DFT results

We ran DFT-LDA on RuNiCu [Fmm2] and found that its density of states within about 0.2 eV of the Fermi level is 1.462 states/eV per atom and its mean Fermi velocity is 2.491 10⁵ m/s.
We ran r2SCAN+rVV10 on NbWSe3Te [P3m1] (+1.5% (0001) biaxial strain) and found that its density of states within about 0.2 eV of the Fermi level is 0.512 states/eV per atom, its energy relative to the unstrained cell is 5.967 meV/atom and its mean in-plane stress, positive in tension is 2.810 GPa.
When Pb2Ga2Te5 [Cm] is calculated with GGA-PBEsol, the density of states within about 0.2 eV of the Fermi level is 0.175 states/eV per atom.
When SrZn2Ge2 [I4/mmm] is calculated with GGA-PBEsol, the density of states within about 0.2 eV of the Fermi level is 0.228 states/eV per atom.